When Al2InN3 (P-3m1) is calculated with DFT (PBE) (remark: doubtful), the hole conductivity effective mass (directional harmonic mean) is 0.780 m_0.